Calculated properties

[TASK] interstitial H near the interface of SiO2 on Si0.5Ge0.5(001) strained to Si, 5.6 Å into the amorphous SiO2 from interface 1, bonded to 1 O at charge +1, bonded to 1 Si at charge -1 (remark: one site in one model; shallow levels aren't counted; its depth differs with its charge): charge state stable throughout the band gap of Si₀.₅Ge₀.₅ = -1 e
[RPBE] alpha-molybdenum disilicide (I4/mmm, No. 139), niobium replacing molybdenum (remark: not checked against measurements): P_min, lowest principal value of the elastic dipole tensor Pij (P > 0 for expansion) = 2.7 eV, middle principal value of the elastic dipole tensor Pij (positive = expands the crystal) = 2.7 eV, elastic dipole tensor, max. principal value (> 0 for expansion) = 7.4 eV
[DFT-PBEsol] niobium metal (Im3̄m, No. 229), [11̄1]-oriented step edge on the (110) face, unreconstructed monolayer-high step modeled by a (6 5 1̄) vicinal slab with 14.8 Å terraces, site-averaged over Nb having 10 neighbors within a radius of 3.41 Å: z − z_bulk (z along the outward normal of the vicinal surface) = -0.08 angstrom, mean signed deviation of bond lengths from their bulk values = -1.1 %, centroid of the occupied d-projected DOS with respect to EF = -1.50 eV
[ωB97M-V/C-PCM//B3LYP-D4] the aqueous cleavage of the In-N bond of In(OH)2(H2O)-NHIn(OH)2(H2O) (a cluster model of InN) by F⁻, 3 further explicit waters, etchant at 1 mol/L, a path on which the metal first binds the new group (remark: this method missed its lab check; includes the metal's uptake of water; the metal may hold too few waters; forms with a further bridge, which can be much lower, were left out): ΔG(separated reactants → reactant complex) at 25 °C = -23.7 kJ/mol, G_rel of the 1st TS (forming In–F bond, 25 °C, zero at separated reactants) = -8.4 kJ/mol, Gibbs energy with respect to the infinitely separated reactants of the intermediate with the bond intact and a new group other than water coordinated to the metal at 25 °C = -63.1 kJ/mol, ΔG_TS2 relative to the free reactants (In-N breaking, T = 25 °C) = 3.4 kJ/mol, ΔG of the product complex vs. separated reactants (25 °C) = -21.8 kJ/mol
[HSE06 ΔSCF on r²SCAN geometries] rock-salt magnesia, boron replacing magnesium, charge +1, atom: O with 1 B at 1.41 Å and 4 Mg at 2.17 to 2.25 Å, 1.4 Å from the defect (remark: such values missed their lab check): ΔBE(O 1s) vs. defect-free bulk = 2.37 eV
[rev-vdW-DF2] elementary step NH₂NH* → NH₂* + NH* on TiN(100) with mixed N/Ti termination (remark: this method missed its lab check): energy barrier for the surface reaction from the adsorbed initial state = 0.89 eV
[ωB97M-V//ωB97X-D3(BJ)] V⁻ production from gas-phase VS by electron attachment with S atom loss (remark: not checked against measurements): thermochemical threshold Eth(0 K) = 3.65 eV
[r²SCAN+rVV10] tetragonal (P4mm) KNbO₃(001) sandwiched between SrO-terminated SrMoO₃(001) electrodes under short-circuit conditions, 17-cation-layer film, NbO₂ termination, SrMoO₃ (cubic perovskite) strained to the film lattice, abrupt monodomain model (remark: not checked against measurements; carriers spilled into the film in r2SCAN+rVV10, so barriers and fields reflect a pinned band edge, not the interface): mid-film out-of-plane polarization as a fraction of the bulk value = 28 %
[harmonic transition-state theory on r²SCAN+rVV10//rev-vdW-DF2] reaction Al(N(CH3)2)(Cp)* → Al(N(CH3)2)* + (Cp)* on Al-terminated RuAl(100) (remark: the same calculation in rev-vdW-DF2 missed its lab check on barriers): log10 k_fwd (s⁻¹) at 200 °C = 6.1, log10 k_fwd (s⁻¹) at 300 °C = 7.3, log10 k_fwd (s⁻¹) at 400 °C = 8.1, common logarithm of the rate constant of the back reaction in s⁻¹ per site, at 300 °C and unit coverages = 9.7
[transition-state theory on r²SCAN+rVV10] a-Si₂N₂O surface with 1.7 NH₂ nm⁻², 3.4 OH nm⁻² and 3.4 NH nm⁻², reaction O-H* + MoCl5 → O-MoCl4* + HCl at a full inhibitor layer of (dimethylamino)trimethylsilane (bound by SiMe3(NMe2) + H* → SiC3H9* + C2H7N; 2.5 per nm²), less one molecule per cell,, at a gas pressure of 10 Pa, in a 1.18 nm² simulation cell (remark: not checked against measurements; an unconfirmed saddle; its edge-sharing tetrahedra may be unusually reactive; one patch of a glass that a learned potential made; the slab has a lower form; with estimated vibrations): base-10 logarithm of the per-site net rate in s⁻¹ at 250 °C, assuming no competing reactions = -1.9, base-10 logarithm of the per-site net rate in s⁻¹ at 400 °C, assuming no competing reactions = -2.3, base-10 logarithm of the per-site net rate in s⁻¹ at 550 °C, assuming no competing reactions = -2.4
[HSE06 on r²SCAN+rVV10 geometries] a free-standing (010) film of 8 cation layers cut from polar orthorhombic (Pca21) Hf0.5Zr0.5O2, polar axis c, Hf and Zr in alternate planes, with 2 × (O replaced by 2 F) on each face per 27 Å² cell (remark: not checked against measurements): surface energy σ (mean of both faces, relative to the crystal and free HF and H2O at 0 K) = -1.1 J/m2, E_rel w.r.t. bulk monoclinic P21/c, HF(g) and H₂O(g) at 0 K = -153.9 meV per cation, ΔE_bulk of the parent phase relative to the m-phase (P21/c) = 66.5 meV per cation, reaction energy relative to the bare film per O replaced by 2 F, consuming HF and releasing H₂O (negative if favorable) = -2.397 eV, absolute vacuum-level difference between the two surfaces = 0.00 eV, ionisation energy change ΔIE from the bare film (bulk band-edge reference, two-face average) = 0.15 eV
[r²SCAN-D4//PBE0-D3(BJ)] gas-phase reaction Al(iBu)3 + NH3 → Al(iBu)2(NH2) + isobutane (remark: not checked against measurements; the barrier from the reactants' complex may be much higher): HTS − ΣH(separated reactants) at 298 K, one step = -0.6 kJ/mol
[DFT-r2SCAN] a-Ga-Zn-O (cation ratio Ga:Zn = 1:5), Zn atom (bonded to 4 O; 2.45 Å from the defect) at interstitial H (charge +1; as a hydroxyl; nearest metals Zn at 2.4 Å, Zn at 2.6 Å, Zn at 2.6 Å, Zn at 2.6 Å and Zn at 2.7 Å) (remark: not checked against measurements; a learned potential made the glass; without the cell's charged background, about 0.2 eV higher per unit of positive charge; with the core hole its sign may differ): Zn 1s XPS binding energy shift (initial-state approximation) referenced to the mean of all Zn sites in the defect-free film = 0.18 eV, ΔEB(Zn 1s, initial state) with respect to the same site in the defect-free cell = 0.18 eV
[DD-PBE0] interstitial O in non-crystalline InGaZnO₄, peroxo site, q = 0 geometry: d(O–Ga) = 1.91 Å, d(O–In) = 2.63 Å, d(O′–In) = 2.17 and 2.24 Å, EF = EC, vs. ½O₂ (remark: a learned potential made the glass; not checked against measurements, and a related check on crystals missed; a single hole may be bound too weakly; one site in one model; includes a lasting rearrangement of the glass; a lower form of another sort isn't counted): formation energy in charge state -1 = -0.12 eV
[r²SCAN + T-matrix and Boltzmann transport] 4H-silicon carbide, fluorine replacing carbon, 4H structure, F displaced from the hexagonal carbon site on relaxation, defect charge -1, 1×10²⁰ defects per cm³, excluding scattering by free carriers (remark: this method missed its lab check on dopants that give free carriers; the defect's scattering is probably a little low): in-plane (⊥ c) lattice thermal conductivity at 300 K = 173 W/m-K, phonon thermal conductivity parallel to the c-axis at T = 300 K = 150 W/m-K
[LDA on r²SCAN+rVV10 geometries] Si dopant on the Hf site at the 180° (100) domain wall in orthorhombic Pca2_1 Hf₀.₅Zr₀.₅O₂, wall propagation with O ions staying in their original cation tetrahedra, tetragonal pattern conserved, in-register polar layers, layer-by-layer cation alternation along the c axis, defect in charge state 0 at (0, 0, 0) of the nonpolar parent phase's cell, 1 defect per 51 Å² of domain wall (remark: not checked against measurements; depends on the cell's width): energy barrier for moving the defect-free domain wall over the same wall area = 0.293 eV
[ωB97M-V without VV10//ωB97X-D3(BJ)] gaseous RuBr(CO)3, name: bromotricarbonylruthenium (remark: not checked against measurements): static electronic polarizability (αxx + αyy + αzz)/3 = 15.7 Å³
[HSE06 on r²SCAN geometries] amorphous phase of In-Ga-Zn-O with 1:2:1 cation stoichiometry, O atom (bonded to 2 In, 1 Ga and 1 Zn at 1.89 to 2.64 Å), melt-quench model no. 4, without defects (remark: such values missed their lab check; a learned potential made the glass): ¹⁷O quadrupole coupling constant (C_Q) = 5.20 MHz
[LAK on r²SCAN geometries] amorphous phase of In-Ga-Zn-O with 1:3:2 cation stoichiometry, In atom (bonded to 6 O at 2.09 to 2.43 Å), melt-quench model no. 2, without defects (remark: such values missed their lab check, which had only other elements; a learned potential made the glass): ¹¹⁵In C_Q = -190 MHz
[transition-state theory on r²SCAN+rVV10] amorphous HfO₂ with 6.7 OH per 100 Å² of surface, reaction O-H* + HfCp(NMe2)3 → O-Hf(C5H5)(NMe2)2* + HNMe2 (HfCp(NMe2)3 = (cyclopentadienyl)tris(dimethylamido)hafnium) at a full inhibitor layer of acetylacetone (enol) (bound by Hacac + OH* → C5H7O2* + H2O; 3.3 per nm²), less one molecule per cell,, at a gas pressure of 10 Pa, in a 1.19 nm² simulation cell (remark: not checked against measurements; a surface atom is drawn up, over an unknown barrier; an unconfirmed saddle; one patch of a glass that a learned potential made; with estimated vibrations): Arrhenius activation energy at 250 °C, relative to the adsorbed state = 1.49 eV, log10 of the frequency factor for reaction of the adsorbed molecule in s⁻¹ at 250 °C = 10.6, log10 of the forward rate constant from the adsorbed state (s⁻¹) at 250 °C = -3.8, log10(k_rev/s⁻¹) at 250 °C = 10.9, log10 of the reaction probability per surface collision at 250 °C = -16.9
[DFT-r2SCAN] the (31-41) twin boundary in hcp Zr (remark: r2SCAN puts another bulk phase lower; a lower structure may exist; may depend on the cell's size; the boundary is a wide layer): distance from the center of the largest interstitial hole to the nearest nucleus = 2.27 angstrom
[r²SCAN-D4/SMD//B3LYP-D4] the aqueous oxidation of the Si-Si bond of Si(AsH2)(SiH3)(OH)-SiH3 (a cluster model of silicon with arsenic) by HO2⁻, 3 further explicit waters, etchant at 1 mol/L, multistep oxidation (remark: this method missed its lab check): ΔG(separated reactants → reactant complex) at 25 °C = -17.9 kJ/mol, G_rel of the 1st TS (forming Si–O bond, 25 °C, zero at separated reactants) = 19.0 kJ/mol, Gibbs energy of the addition intermediate at 25 °C measured from the isolated reactants = -10.1 kJ/mol, ΔG‡ of TS2 for Si–O formation with Si–Si cleavage, O–O cleavage and H transfer at 25 °C, measured from the separated reactants = -9.6 kJ/mol, ΔG of the product complex vs. separated reactants (25 °C) = -528.3 kJ/mol
[B2GP-PLYP-D3(BJ)//ωB97X-D3(BJ)] gaseous ZrCl4(NH3), name: amminetetrachlorozirconium (remark: not checked against measurements): VIE = 11.08 eV, adiabatic ionisation energy = 10.00 eV, electron affinity at the fixed neutral geometry = 0.64 eV, adiabatic electron affinity EA_ad = 1.16 eV, vertical detachment energy of the anion = 1.63 eV
[DFT-HSE06] h-boron nitride, hydrogen in an interstitial position, at the measured lattice, charge 0, spin 1/2, about C3v symmetry, nucleus: B with 3 N at 1.44 to 1.45 Å, 2.43 Å from the atom with the most spin, mean of 3 alike (remark: this charge is never the stable one; in a test radical the isotropic part was over 25% off the all-electron value): ¹¹B isotropic HFCC = -1.26 MHz, axial part b of the boron-11 hyperfine tensor (where A∥ = a + 2b) = 1.12 MHz
[r²SCAN+rVV10] titanium ad-atom on a single freestanding sheet of 2H-phase WS₂: equilibrium charge state at midgap = 1 e
[HSE06-D3//r²SCAN+rVV10] atomic N adsorbed on bare wurtzite ZnO(10-10), surface concentration 0.75E14 cm-2 (remark: not checked against measurements; a bond of the surface opens): adsorbate binding energy Eb (more negative = stronger binding) = -1.83 eV, E_ads (vs. ½ N₂) = 3.08 eV
[DD-RSH-CAM] α-silicon nitride, cerium replacing silicon, Wyckoff 6c, CN = 4 (N), d_avg = 1.74 Å (remark: a further charge may be stable; the carriers may be the host's own; a charge may not be stable; not checked against measurements): most positive thermodynamically stable charge state = 2 e
[rev-vdW-DF2//r²SCAN+rVV10] bare anatase TiO₂(101), reaction Ti(OCH3)2* + CH3OH(g) → Ti(OCH3)3* + H* (on O) at a top Ti atom (originally bonded to 5 O), simulation cell with a 1.55 nm² cross-section parallel to the surface (remark: not checked against measurements; a state may be metastable; the last uptake includes an O atom's return to its site): ΔE of ligand uptake = -0.42 eV
[r²SCAN on HSE06 geometries] cubic gallium(III) arsenide, complex formed by a gallium vacancy and hydrogen in an interstitial position, charge -1, spin 1/2, about Cs symmetry, nucleus: As with 3 Ga at 2.43 to 2.46 Å, with the most spin, mean of 2 alike (remark: probably depends on the cell's size): ⁷⁵As NQCC = 34.8 MHz, Voronoi spin population of the atom = 0.216 electrons
[DFT-r2SCAN] germanium (Fd3̄m, No. 227), slip by 1/2[11̄0] on the (111) plane, shuffle-type slip, 10×10²⁰ h⁺/cm³ of free carriers: magnitude of the slip displacement vector = 4.014 angstrom
[r²SCAN+rVV10//rev-vdW-DF2] the reaction SiH2I2* → SiHI2* + H* on Co/Si-terminated CoSi2(110) (remark: the same calculation in rev-vdW-DF2 missed its lab check; it probably has a faster way to split; no saddle was found on the path): Ea along the proposed path (from the adsorbed reactant) = 0.26 eV, E_max of the proposed path vs. gas-phase reactant = -0.80 eV
[transition-state theory on r²SCAN+rVV10] amorphous Hf₂Si₂O₅N₂ network, reaction Si-N + H2O → Si-OH + H-N of one molecule with one Si-N bond, one typical site, r(Si–N) = 1.69 Å, CN of attacked Si = 2 O + 2 N, CN of leaving N = 3 Si, θ(Si–N–Si) = 120°, 151° from the reacting bond (remark: not checked against measurements; a learned potential made the glass; other bonds change too; includes the molecule's move from another atom, where it may react more easily; the attacked bond doesn't fully break; no tunnelling or back reaction): pre-exponential factor including the ZPE term at 25 °C (log10 of the value in s⁻¹) = 13.5, pre-exponential factor including the ZPE term at 400 °C (log10 of the value in s⁻¹) = 12.9, pre-exponential factor including the ZPE term at 900 °C (log10 of the value in s⁻¹) = 12.7